Computed values

Ni3GeSi2 [Pmm2] by PBE => formation energy from the elements -0.35 eV/atom
Fe2PtPd [Pmm2], spins ferromagnetic by r²SCAN (remark: doubtful: it includes the strain energy of another functional's geometry) => formation energy from the elements -0.20 eV/atom
In3PAsSb [Cm] by SevenNet-0 (machine-learned potential) => formation energy from the elements -0.17 eV/atom
GeSiC2 [P3m1], P3m1 order with 38% unlike pairs by AM05 (remark: doubtful: it includes the strain energy of another functional's geometry) => formation energy from the elements 0.07 eV/atom
nickel monogermanide [P213] by PBE => formation energy from the elements -0.17 eV/atom
HfSnS4 [P-4m2] by PBEsol => formation energy from the elements -0.81 eV/atom
Al2SeTe2 [R-3m] by LDA => formation energy from the elements -0.48 eV/atom
MnCoP [Pnma] by LDA (remark: doubtful: it includes the strain energy of another functional's geometry) => formation energy from the elements -0.71 eV/atom